amorphous GeS2, one CO molecule, at one cell's lowest site, centred 3.59 Å from the nearest atom of the undisturbed glass, closest contact O to S 3.32 Å, at rest / r²SCAN+rVV10 (remark: a learned potential made the glass) / atoms-in-molecules (AIM) net molecular charge -0.02 e / bond length r of the molecule 1.137 Å / greatest distance moved by any atom of the glass 0.03 Å / energy cost of deforming the glass 0.00 eV
GeSe$_2$ (amorphous), one triplet O2 molecule, at the top of the barrier in one periodic cell's bottleneck, closest contact 3.01 Å between O of the gas and Se of the glass, opening centred 2.47 Å from the nearest atom of the undisturbed structure / r²SCAN+rVV10 (remark: a learned potential made the glass; the search can miss sites where the gas takes an electron or reacts; the top is approximate, as no saddle converged) / atoms-in-molecules (AIM) net molecular charge -0.12 e / fraction of the free-molecule spin retained on the molecule 0.96 / bond length r of the molecule 1.233 Å / greatest distance moved by any atom of the glass 0.83 Å / energy cost of deforming the glass 0.37 eV